Simulation summary

InGa3Te2S2 (P3m1), +1.12% shear strain between [1-100] and [11-20] | rVV10 | strain energy per atom: 0.178 meV atom⁻¹ | shear stress τ: 0.220 GPa
AuAs (I4/mmm, #139), lattice parameters set to AuSb values | HSEsol | DOS within ~0.2 eV of E$_{F}$: 0.330 states/eV per atom | average Fermi velocity: 10.12 10⁵ m/s
PbP$_{2}$Te$_{4}$ (R$\bar{3}$m, #166) | rVV10 | elastic stiffness coefficient c$_{44}$: 35.99 GPa | ν$_{H}$: 0.241
Sr3WO6 (C2/m) | vdW-DF | ΔE$_{f}$: -3.1 eV per atom
YInS3 (R3c) | LDA (remark: doubtful) | hole effective mass (harmonic mean over directions): 1.071 m_0
In2Ga2P3Bi (Cmm2) | r²SCAN | lowest ω$_{opt}$(Γ) (< 0 if imaginary): 50.93 cm⁻¹ | average lattice thermal conductivity at room temperature: 12.15 W m⁻¹ K⁻¹ | κ$_{l}$,avg (300 K, no isotope scattering): 12.25 W m⁻¹ K⁻¹
HfCu3Se3S (R3m) | HSE (remark: doubtful: this method may have relaxed the cell to another structure than the given one) | ΔE$_{f}$: -0.7 eV per atom
Sr2CaSnTe4 (P2/m) | mTASK | hole effective mass (harmonic mean over directions): 0.731 m_0
BeZnGe$_{2}$N$_{4}$ (I$\bar{4}$, #82) | revPBE0 | calculated E$_{g}$: 4.5 eV
K$_{2}$BaTa$_{2}$O$_{7}$ (I4/mmm, #139), P = 16 GPa | mBEEF | calculated E$_{g}$: 2.5 eV
Hf$_{2}$ZrInC (P4/mmm, #123), lattice parameters set to Hf$_{2}$TiInC values | r²SCAN (remark: without LO-TO splitting) | highest optical phonon frequency at Γ: 788 cm⁻¹
AlNbO$_{4}$ (aluminum niobate) (F$\bar{4}$3m, #216) | MACE-MPA-0 (machine-learned potential) | lowest ω$_{opt}$(Γ) (< 0 if imaginary): 48.58 cm⁻¹